DFT results

formula; case; method; remark; result
Ge DB with Ge_2O backbonding near the Al₂O₃/Ge(001) interface; 0.3 Å into the Ge from interface 2, the lower (001) face of Ge against Al2O3, total charge 0, reaction: Ge-H + H2O → Ge-OH + H2; r²SCAN; "one path at one site in one model; not checked against measurements"; "initial-state energy relative to the isolated neutral passivated site and gas-phase H₂O 0.20 eV; transition-state energy relative to the isolated neutral passivated site and gas-phase H₂O 1.87 eV; final-state energy minus the summed energies of the separate neutral passivated site and gas-phase H₂O molecule 1.12 eV"
Si₀.₇₅Ge₀.₂₅(001)/SiO₂ interface with Si₀.₇₅Ge₀.₂₅ pseudomorphically strained to Si; Si dangling bond (backed by two Si and one Ge, a model of the Pb1 centre) near the interface, 1.0 Å into the Si0.75Ge0.25 from interface 1, total charge 0, reaction: Si-Cl + H2O → Si-OH + HCl; r2SCAN+rVV10; "one path at one site in one model; an end point may not be fully relaxed; not checked against measurements"; "initial-state energy relative to the isolated neutral passivated site and gas-phase H₂O -0.53 eV; transition-state energy relative to the isolated neutral passivated site and gas-phase H₂O 0.61 eV; final-state energy minus the summed energies of the separate neutral passivated site and gas-phase H₂O molecule -0.04 eV"
Si₂Ge≡Si• defect at a HfO₂/SiO₂ dielectric on Si₀.₇₅Ge₀.₂₅(001) pseudomorphic to Si; 0.4 Å into the Si0.75Ge0.25 from interface 1, the upper (001) face of Si0.75Ge0.25 against SiO2, total charge 0, reaction: Si-H + H2O → Si-OH + H2; HSE; "one path at one site in one model; the molecule starts bonded to another atom; not checked against measurements"; initial-state energy relative to the isolated neutral passivated site and gas-phase H₂O -1.46 eV
Ge dangling bond with mixed back-bonding (two Si, one Ge) near SiO₂-covered relaxed Si₀.₅Ge₀.₅(001); 1.4 Å into the Si0.5Ge0.5 from interface 1, total charge 0, reaction: Ge-Cl + H2O → Ge-OH + HCl; HSE; "one path at one site in one model; not checked against measurements"; "initial-state energy relative to the isolated neutral passivated site and gas-phase H₂O 0.31 eV; final-state energy minus the summed energies of the separate neutral passivated site and gas-phase H₂O molecule 1.07 eV"